Simulation summary

Formula  Symmetry  Case  Functional  Remark  Specific surface energy [J/m²]
Rh2Sn (100) surface  Pnma  film thickness 5.5 Å  PET-OMAD-S (machine-learned potential)  -  1.46
cubic YSn3 (111) surface  -  film thickness 13.4 Å  r²SCAN  -  0.44
trigonal tellurium (0001) surface  P3_121  film thickness 6.0 Å  PET-OMat-S (machine-learned potential)  -  0.18
distrontium nitride (Sr2N)  R-3m  (11-20) surface plane, film thickness 9.5 Å  r2SCAN+D3(BJ)  doubtful: it includes the strain energy of another functional's geometry  0.78
CsCl-type TiRu (110) surface  -  film thickness 8.7 Å  r²SCAN  doubtful: it includes the strain energy of another functional's geometry  2.80
ordered In0.5Ga0.5As (010) surface  Cm  film thickness 6.3 Å  LDA  doubtful: it includes the strain energy of another functional's geometry  0.72
L21 NbFe2Al (110) surface  -  film thickness 8.4 Å  MACE-MPA-0+D3(BJ) (machine-learned potential)  -  2.68
CoNiSi2 (010) surface  Pmc2_1  film thickness 17.2 Å  r²SCAN  doubtful: it includes the strain energy of another functional's geometry  3.25